Simulation summary

formula & symmetry & functional & remark & result \\
\hline
Dy(NO3)3 & P21/c & HSE & 4f levels left out & calculated band gap 5.35 eV \\
SrAgGa$_3$ & Cmcm & r²SCAN & - & imaginary part of the dielectric constant due to interband transitions at 0.5 eV 43; imaginary part of the dielectric constant due to interband transitions at 0.75 eV 39; imaginary part of the dielectric constant due to interband transitions at 1 eV 45; imaginary part of the dielectric constant due to interband transitions at 1.25 eV 31; imaginary part of the dielectric constant due to interband transitions at 1.5 eV 25; imaginary part of the dielectric constant due to interband transitions at 2 eV 16 \\
SrLaAlO4 & I4mm & r²SCAN & - & average Bader charge of Sr 1.57 e; average Bader charge of La 2.10 e; average Bader charge of Al 2.58 e; average Bader charge of O -1.56 e \\
Mg$_2$MnVO$_6$ & P1 & r2SCAN+U & - & total magnetic moment per atom 0.40 Bohr magnetons per atom \\
SrCaAt$_4$ & P2/m & r2SCAN+rVV10 & - & electron m* (∥ b) 0.25 mₑ; electron effective mass at 16° from the c axis 0.33 mₑ; electron eff. mass (16° off the (100) normal) 0.42 mₑ \\
Y$_4$GaSe$_3$ & Cmmm & r²SCAN & - & mean Bader basin volume V$_{Bader}$ of Y 16.4 Å^3; mean Bader basin volume V$_{Bader}$ of Ga 33.9 Å^3; mean Bader basin volume V$_{Bader}$ of Se 32.4 Å^3 \\
TiTaSe & P4/nmm & r2SCAN+rVV10 & - & EFG tensor eigenvalue V$_{zz}$ for Ti 0.39 ×10²¹ V/m²; asymmetry parameter of the electric field gradient at Ti 0.00; absolute value of eQV_zz/h at the titanium nucleus 2.32 MHz; Ti NQR frequency ν$_{NQR}$ (highest line) 0.498 MHz; EFG tensor eigenvalue V$_{zz}$ for Ta 15.4 ×10²¹ V/m²; asymmetry parameter of the electric field gradient at Ta 0.00 \\
Na$_2$MgCl$_4$ & Pbam & r²SCAN & - & electron DOS effective mass 0.40 mₑ; conduction band effective density of states N$_c$ at room temperature 6.4e+18 cm^-3; ΔE to next CB 1.10 eV; effective hole mass 3.2 mₑ; hole DOS mass m$_{dh}$ 6.1 mₑ; valence band effective density of states N$_v$ at room temperature 3.8e+20 cm^-3 \\
UNpCl6 & R-3 & r2SCAN+U & - & J$_s$ 0.32 T \\
SrY2MnN4 & Cmcm & r²SCAN & - & mean Bader basin volume V$_{Bader}$ of Sr 17.9 Å^3; mean Bader basin volume V$_{Bader}$ of Y 13.0 Å^3; mean Bader basin volume V$_{Bader}$ of Mn 9.0 Å^3; mean Bader basin volume V$_{Bader}$ of N 16.3 Å^3 \\
Sc$_5$ZrAu$_6$ & Immm & r²SCAN & - & d ln μ/d ln V of the magnetic moment μ -0.24; bulk modulus under hydrostatic loading 118 GPa \\
NdRu2P2 & I4/mmm & r²SCAN & - & imaginary part of the dielectric constant due to interband transitions at 3 eV 12; imaginary part of the dielectric constant due to interband transitions at 5 eV 10 \\